Computed values

Calculations on an In atom (bonded to 6 O; to 5 O without the defect; 3.48 Å from the defect) at interstitial H (charge -1; as H on metal; nearest metals Zn at 1.6 Å, Zn at 1.8 Å, Ga at 3.0 Å, Zn at 3.4 Å and Zn at 3.4 Å) in a-InGaZnO₄ (cooling rate 3 K/ps) with HSE06 on r²SCAN geometries (remark: such values missed their lab check, which had only other elements; a learned potential made the glass; usually not the lowest form at this charge; includes a lasting rearrangement of the glass) yield a ¹¹⁵In C_Q of 276 MHz.